First-principles data

| crystal | symmetry | system | method | remark | density of states within about 0.4 eV of the Fermi energy [states/eV per atom] |
|---|---|---|---|---|---|
| ordered Sn<sub>0.75</sub>Si<sub>1.25</sub>C | Pm | - | PBEsol | - | 0.284 |
| KLaAl<sub>8</sub> intermetallic | C2/m | - | PBEsol | - | 0.341 |
| TaNbWSe2S4 | Cm | - | PBE+D3(BJ) | doubtful: the average over energy may be far from the value at the Fermi level itself, and can even change the other way | 0.404 |
| ordered Hf<sub>0.5</sub>Ti<sub>0.5</sub>N | P2/m | neutral Ti monovacancy (site 1 of 2), 24-atom cell | r2SCAN+rVV10 | - | 0.320 |